Simulation summary

* FeMnCo2Ni8 (P-31m): HISS density of states within about 0.4 eV of the Fermi energy 0.300 states/eV per atom, spin polarization around the Fermi energy -35.35 %, maximum local spin moment 3.954 μB
* LaRh2Si2 (I4/mmm), at the lattice parameters of URh2Si2: r²SCAN density of states within about 0.4 eV of the Fermi energy 0.482 states/eV per atom, maximum zone-centre vibrational frequency of the computational cell 406.1 cm^-1